First-principles data

## MoReSe4 [P-6m2]
PW91 results
magnetization M: 0.09 μ_B/atom

## Cd2 F6 Fe2 O1 [Fd-3m]
PBE+U results
magnetization M: 0.00 μ_B/atom

## Se4 Sn1 V1, 2D slab, -2% uniaxial strain along the shortest lattice vector
DFT (LDA) results
magnetization M: 0.00 μ_B/atom

## La1 Sm1 [R-3m]
DFT-PBE results
magnetization M: 3.31 μ_B/atom

## Ba2 Co1 O6 Sc2 [Fmmm]
DFT-r2SCAN results
magnetization M: 0.23 μ_B/atom

## Co1 Pd1 [P-6m2], under uniaxial strain of +0.75% in the [0001] direction
DFT-PBE results
magnetization M: 1.14 μ_B/atom
expt.: unstrained Co1 Pd1 (phase not stated): saturation moment per atom 1.16 μB

## ZrVN2 [P4/mmm], on the lattice of ZrNbN2
DFT-r2SCAN results
remark: doubtful
magnetization M: 0.55 μ_B/atom

## alpha-cobalt [P63/mmc], +1.6% biaxial (0001) strain at constant perpendicular cell length
WC results
magnetization M: 1.62 μ_B/atom
expt.: unstrained Co (hcp, P63/mmc): saturation moment per atom 1.7 μB

## Co1 Fe2 Ir1 [Cmmm]
DFT (LDA) results
magnetization M: 1.77 μ_B/atom

## Co1 F4 Li1 Na1 [P4122]
PBE+U results
magnetization M: 0.00 μ_B/atom

## Co1 Ir2 [P-3m1], +3% (0001) biaxial strain
DFT-r2SCAN results
magnetization M: 0.64 μ_B/atom

## Cu1 In2 O6 Sn1 [P-6m2], cell parameters taken from CdIn2SnO6
DFT-r2SCAN results
magnetization M: 0.13 μ_B/atom